With r²SCAN+rVV10, we obtain for Cl6Ga4H (space group Pmn21, No. 31) a gap slope with pressure of -138 meV/GPa, a theoretical gap slope with log volume of 2.29 eV, a theoretical least direct gap slope with log volume of 2.18 eV and a hydrostatic bulk modulus of 16.6 GPa.

With r²SCAN, we obtain for BaSc2O4 (space group Pnma) a gap slope with pressure of 1.5 meV/GPa, a theoretical gap slope with log volume of -0.21 eV, a theoretical least direct gap slope with log volume of -0.21 eV and a hydrostatic bulk modulus of 146 GPa.

Calculations on ClGdO3Ti (space group C2/m, No. 12) with r²SCAN yield a gap slope with pressure of 14.8 meV/GPa, a theoretical gap slope with log volume of -1.40 eV, a theoretical least direct gap slope with log volume of -1.44 eV, a log moment slope with log volume of 0.01 and a hydrostatic bulk modulus of 94.7 GPa.

Calculations on AgScSnS3 (space group Cmcm) with r²SCAN yield a gap slope with pressure of -156 meV/GPa, a theoretical gap slope with log volume of 5.94 eV, a theoretical least direct gap slope with log volume of 2.66 eV and a hydrostatic bulk modulus of 38.2 GPa.

With r²SCAN+rVV10, we obtain for Ba2CaTe3 (space group P-3m1) a gap slope with pressure of -65.5 meV/GPa, a theoretical gap slope with log volume of 2.30 eV, a theoretical least direct gap slope with log volume of 1.91 eV and a hydrostatic bulk modulus of 35.0 GPa.

With r²SCAN+rVV10, we obtain for Rb5AuO2Te (space group P4/mmm) a gap slope with pressure of -16.7 meV/GPa, a theoretical gap slope with log volume of 0.40 eV, a theoretical least direct gap slope with log volume of 0.25 eV and a hydrostatic bulk modulus of 23.8 GPa.

With r²SCAN+rVV10, we obtain for Al7Se10 (space group R32) a gap slope with pressure of 73.0 meV/GPa, a theoretical gap slope with log volume of -1.99 eV, a theoretical least direct gap slope with log volume of -1.95 eV and a hydrostatic bulk modulus of 27.2 GPa.

Calculations on CuLaMgSe3 (space group P21/m, No. 11) with r²SCAN yield a gap slope with pressure of -12.2 meV/GPa, a theoretical gap slope with log volume of 0.69 eV, a theoretical least direct gap slope with log volume of 0.35 eV and a hydrostatic bulk modulus of 56.4 GPa.